compound & space group & method & calculated VBM–CBM gap [eV] \\
\hline
KHgZnF6 & P-31c & DFT-HSE06 & 0.61 \\
CaMnSbO₆ & No. 163 & DFT-HSE06 & 0.44 \\